tetragonal Rb4SSe(101) surface (P4/mmm), 9.0 Å film
functional: HISS
calculated band gap: 2.8 eV

trigonal TiSnS4 (P-3m1), Al(Ti) center, 12.5% Al
functional: HSE12s
calculated largest spacing between adjacent energy levels near the Fermi level: 0.865 eV
calculated ε(lowest unoccupied) − ε(highest occupied): 0.000 eV

monoclinic Sn2Si5C (Cm)
functional: DFT (PBEsol)
softest optical mode frequency at q = 0 (negative if unstable): 62.23 1/cm

rhombohedral Cs3GaF6(11-20) surface (R-3), 10.1 Å film
functional: hybrid DFT (HSE06)
⟨d_NN⟩: 2.210 angstrom
geometric slab thickness excluding atomic radii: 9.194 angstrom
minimum distance between any two atoms: 1.863 angstrom

orthorhombic ZrMoSi(001) surface (Pnma), 8.2 Å film
functional: HSE03
workfunction: 4.1 eV

monoclinic InAl5N5P (Cm), V(N)^0 center (site 2 of 5), 36-atom cell
functional: hybrid DFT (HSE06)
calculated largest spacing between adjacent energy levels near the Fermi level: 0.406 eV
calculated ε(lowest unoccupied) − ε(highest occupied): 0.000 eV

orthorhombic BaMg5Al2 (Immm), Si(Al) center, 1 in 16
functional: DFT (r2SCAN)
cell parameter a: 4.572 angstrom
lattice constant b: 8.318 angstrom
c lattice constant: 10.99 angstrom
mean distance between the dopant and its 7 nearest neighbours: 2.837 angstrom
relative change in volume per atom: -0.674 %

tetragonal Pd12NiSn3 (P4/mmm), N(i)^0 center, 32-atom cell, from the pure elements
functional: r2SCAN+rVV10
E_form: 0.7 eV

trigonal Pd9Sn2Pb (P-3m1)
functional: SCAN+rVV10
cell volume per atom: 16 Å³/atom

monoclinic Sr3Mg3Ga8 (C2/m), Sn(Ga) center (5-fold site), 1 in 16
functional: DFT (PBEsol)
density of states within about 0.4 eV of the Fermi energy: 0.330 states/eV per atom

tetragonal SrZn4Si3 (P4/mmm), Zn(i)^0 center, 32-atom cell, from the pure elements
functional: r2SCAN+SOC
remark: doubtful: it includes the strain energy of another functional's geometry
E_form: 1.6 eV

B19 TiAu (Pmma), Hf substituting for Ti, 1 in 16
functional: DFT (r2SCAN)
substitution energy E_sub: 0.0 eV

Cd8MgSnS2Te4Se4 (P2/m)
functional: DFT (r2SCAN)
mass per unit volume: 6.487 g/cm3
⟨d_NN⟩: 2.801 angstrom
cell parameter a: 9.219 angstrom
lattice constant b: 5.810 angstrom
c lattice constant: 9.238 angstrom
angle β between the conventional lattice vectors a and c: 90.79 degrees

cubic MnTiF6 (Fm-3m)
functional: DFT-LDA
highest spin moment of any atom: 4.515 μ_B

CaSnS2 (P4/nmm)
functional: hybrid DFT (HSE06)
cell volume per atom: 24 Å³/atom

La3Co2Ni4 (C2/m)
functional: r2SCAN+rVV10
enthalpy of formation: -0.1 eV atom⁻¹

tetragonal Mg3Sc4Cu (P4/mmm)
functional: DFT (PBEsol)
remark: without LO-TO splitting
highest-frequency Γ mode without LO–TO splitting: 263 1/cm

rhombohedral Sc2Te3(11-20) surface (R-3), 10.6 Å film
functional: DFT-LDA
VBM depth below vacuum: 5.6 eV

tetragonal Ba2Rh3IrSn4 (P-4m2)
functional: DFT-LDA
density of states within about 0.4 eV of the Fermi energy: 0.639 states/eV per atom

cubic ZrFeRhGa(110) surface (F-43m), 4.3 Å film
functional: DFT (r2SCAN)
density of states within about 0.2 eV of the Fermi energy: 0.674 states/eV per atom
degree of spin polarisation around E_F: -43.98 %
highest spin moment of any atom: 2.551 μ_B

hexagonal ZrCu5 (P6/mmm), V(Cu)^0 center (8-fold site), 36-atom cell, Cu-rich
functional: DFT (PBEsol)
E_form: 0.9 eV

La2CoAg (P21/m), (010) surface, 6.7 Å film
functional: r2SCAN+rVV10
calculated band gap: 0.0 eV

monoclinic Li5AgO4 (C2/m)
functional: DFT (r2SCAN)
cell volume per atom: 10 Å³/atom

tetragonal BaPb2F5I(100) surface (P4/nmm), 6.0 Å film
functional: DFT (PBEsol)
VBM depth below vacuum: 6.6 eV